Simulation summary

gaseous MgBr2, name: magnesium dibromide / B2GP-PLYP-D3(BJ)//ωB97X-D3(BJ) / vertical IP 10.57 eV
gaseous SiH2ClI, name: chloroiodosilane / ωB97M-V//ωB97X-D3(BJ) / vertical IP 9.90 eV / adiabatic ionization energy 9.65 eV
gaseous SnF2Cl, name: chlorodifluorotin / CCSD(T)//ωB97X-D3(BJ) (remark: not checked against measurements) / vertical IP 10.50 eV / adiabatic ionization energy 9.49 eV / vertical electron affinity (VEA) 3.49 eV / adiabatic electron affinity (AEA) 4.16 eV / anion VDE 4.68 eV
gaseous GeBrI2, name: bromodiiodogermyl radical / r²SCAN-D4//ωB97X-D3(BJ) (remark: not checked against measurements) / vertical IP 8.47 eV / adiabatic ionization energy 7.83 eV / adiabatic electron affinity (AEA) 3.66 eV
gaseous Ga(OAc), name: (acetato)gallium / r²SCAN-D4//ωB97X-D3(BJ) (remark: not checked against measurements) / vertical IP 9.00 eV / adiabatic ionization energy 8.77 eV
gaseous TaO2F, name: fluorodioxotantalum / CCSD(T)//ωB97X-D3(BJ) (remark: not checked against measurements) / vertical IP 10.91 eV / adiabatic ionization energy 10.61 eV / vertical electron affinity (VEA) 2.55 eV / adiabatic electron affinity (AEA) 2.69 eV / anion VDE 2.82 eV
gaseous ZnCl(NiPr2), name: chloro(diisopropylamido)zinc / B2GP-PLYP-D3(BJ)//ωB97X-D3(BJ) (remark: not checked against measurements) / vertical IP 7.79 eV / adiabatic ionization energy 7.53 eV / adiabatic electron affinity (AEA) 0.36 eV / anion VDE 1.60 eV
gaseous SiCl2(NHtBu), name: (tert-butylamido)dichlorosilicon / B2GP-PLYP-D3(BJ)//ωB97X-D3(BJ) (remark: not checked against measurements) / vertical IP 7.91 eV / adiabatic ionization energy 6.58 eV / vertical electron affinity (VEA) 1.09 eV / adiabatic electron affinity (AEA) 2.15 eV / anion VDE 3.12 eV
gaseous AlMe2(vinyl), name: dimethyl(vinyl)aluminium / r²SCAN-D4//ωB97X-D3(BJ) (remark: not checked against measurements) / vertical IP 9.30 eV / adiabatic ionization energy 8.58 eV
gaseous BH2(NEtMe), name: (ethylmethylamino)borane / PBE0-D3(BJ)//ωB97X-D3(BJ) / vertical IP 9.35 eV
gaseous W(O)Me, name: methyloxotungsten / ωB97M-V//ωB97X-D3(BJ) (remark: not checked against measurements) / vertical IP 8.05 eV / adiabatic ionization energy 7.57 eV / vertical electron affinity (VEA) 1.36 eV / adiabatic electron affinity (AEA) 1.40 eV / anion VDE 1.42 eV
gaseous CuCl(NH2), name: amidochlorocopper / PBE0-D3(BJ)//ωB97X-D3(BJ) (remark: not checked against measurements; lacks the spin-orbit correction) / vertical IP 9.77 eV